{"formula": "the reaction Rh(PF3)* → Rh* + PF3* on Rh(111)", "xc": "r2SCAN+rVV10//rev-vdW-DF2", "remark": "this method puts whole depositions too far uphill; the slab's lower magnetic state isn't used", "ΔrE for separately adsorbed species [eV]": -0.14}
{"formula": "W (110), bare", "case": "reaction HfCp2Me2 → Hf(C5H5)2Me* + Me* (HfCp2Me2 = bis(cyclopentadienyl)dimethylhafnium) at a full inhibitor layer of ethanol (bound by EtOH → C2H5O* + ½ H2; 6.7 per nm²), less one molecule per cell,, 1.48 nm² supercell", "xc": "rev-vdW-DF2//r2SCAN+rVV10", "remark": "not checked against measurements; a product has no bond to the surface, and might desorb; the reference layer relaxed to a lower form", "E(adsorbed products) − E(separated reactants) [eV]": 0.70}
{"formula": "hydrogenated amorphous silicon nitride (SiN:H) with 20% H (modelled as Si44N62H26)", "case": "reaction Si-N + NH3 → Si-NH2 + H-N of one molecule with one Si-N bond, at one 1.71 Å bond picked as typical, with the attacked Si bonded to 4 N, and the leaving N to 3 Si at angles of 111° and 131° to the bond", "xc": "PBE0-D3(BJ) on r2SCAN+rVV10 geometries", "remark": "the same calculation in r2SCAN+rVV10 missed its lab check on reaction energies; the glass is a bond-switching model; other bonds change too; the attacked bond doesn't fully break", "ΔEr with respect to the isolated gas molecule and the empty glass host (exothermic if < 0) [eV]": 2.04}
{"formula": "the reaction TaCl2* → TaCl* + Cl* on N-terminated ε-TaN(10-11)", "xc": "r2SCAN+rVV10//rev-vdW-DF2", "remark": "this method puts whole depositions too far uphill", "ΔrE for separately adsorbed species [eV]": -0.28}
{"formula": "amorphous Si3N4 with 4.3 NH2 and 4.3 NH per nm²", "case": "reaction Mo(CO)6 → Mo(CO)5* + CO at a full inhibitor layer of butanoic acid (bound by nPrCOOH + NH2* → C4H7O2* + NH3; 4.3 per nm²), less one molecule per cell,, 1.16 nm² cell", "xc": "optB88-vdW//r2SCAN+rVV10", "remark": "not checked against measurements; its edge-sharing tetrahedra may be unusually reactive; one patch of a glass that a learned potential made; the slab has a lower form", "E(adsorbed products) − E(separated reactants) [eV]": 0.75}
{"formula": "bare Cu(111)", "case": "reaction RuO4 → RuO3* + O* at a full inhibitor layer of butylamine (bound by BuNH2 → C4H10N* + ½ H2; 6.1 per nm²), 1.48 nm² cell", "xc": "optB88-vdW//r2SCAN+rVV10", "remark": "not checked against measurements", "E(adsorbed products) − E(separated reactants) [eV]": -1.12}
{"formula": "reaction HI* + O* → OH* + I* on Si-terminated hexagonal MoSi2(10-11)", "xc": "rev-vdW-DF2", "remark": "not checked against measurements; the surface itself rearranges", "ΔrE for separately adsorbed species [eV]": -1.38}
{"formula": "amorphous SiO2 with one OH group to six Si (modelled as Si36O75H6)", "case": "reaction Si-O + H2 → Si-H + H-O of one molecule with one Si-O bond, at one 1.63 Å bond picked for a low transition state, with the attacked Si bonded to 4 O, and the leaving O to 2 Si at an angle of 138° to the bond", "xc": "rev-vdW-DF2 on r2SCAN+rVV10 geometries", "remark": "the same calculation in r2SCAN+rVV10 missed its lab check on reaction energies; the glass is a bond-switching model", "ΔEr with respect to the isolated gas molecule and the empty glass host (exothermic if < 0) [eV]": 0.82}
{"formula": "otherwise clean Al0.5Ga0.5N(10-10)", "case": "reaction H* + H* → H2(g) (recombinative desorption) at two bonded surface atoms (Ga-H and N-H), 1.27 nm² cell", "xc": "ωB97M-V//r2SCAN+rVV10", "remark": "not checked against measurements; one random arrangement of the alloy", "reaction energy ΔEr to the isolated products [eV]": 1.99, "pre-desorption reaction energy (to adsorbed products) [eV]": 1.80, "desorption energy E_des (gaseous product) [eV]": 0.19}
{"formula": "MoO3(a) → MoO2(a) + O(a) on the Mo(321) facet", "xc": "RPBE//rev-vdW-DF2", "remark": "this method puts whole depositions too far uphill", "ΔrE for separately adsorbed species [eV]": -0.69}
{"formula": "surface step [Al(C2H5)2(acac)]_ads → [Al(C2H5)2]_ads + [acac]_ads on the Al/Sc-terminated (111) facet of Al3Sc", "case": "acac: acetylacetonate", "xc": "r2SCAN+rVV10//rev-vdW-DF2", "remark": "this method puts whole depositions too far uphill", "ΔrE for separately adsorbed species [eV]": -0.10}
{"formula": "hydroxylated monoclinic ZrO2 (-111) surface with a bridging OH density of 4.5 nm⁻²", "case": "reaction [C6H6N]* + Ru(tmm)(CO)3 → [C6H6N]Ru(tmm)(CO)2* + CO (Ru(tmm)(CO)3 = tricarbonyl(trimethylenemethane)ruthenium) at a full inhibitor layer of aniline (bound by aniline + OH* → C6H6N* + H2O; 2.3 per nm²), less one molecule per cell,, 1.33 nm² supercell", "xc": "optB88-vdW//r2SCAN+rVV10", "remark": "not checked against measurements", "E(adsorbed products) − E(separated reactants) [eV]": 0.44}